First-principles data

Compound  System  Theory  Remark  Result
C(CH₂)CCCHCH(O) ring adsorbed on Ir(100)  -  optB88-vdW//rev-vdW-DF2  the same calculation in rev-vdW-DF2 missed its lab check  formation energy E_f with respect to gaseous CH₄, H₂O and H₂ 6.53 eV
BH₂ on N(CH₃)₂-precovered Mo(110) (4.5 N(CH₃)₂/nm²)  supercell area of 1.12 nm²  RPBE//rev-vdW-DF2  the same calculation in rev-vdW-DF2 missed its lab check on clean surfaces; the layer rearranges into a higher form than its reference, and a lower one may exist  formation energy with BH₃(g) and H₂(g) as reference states -1.17 eV; change in adsorption energy relative to the clean surface (positive = weaker binding) 0.88 eV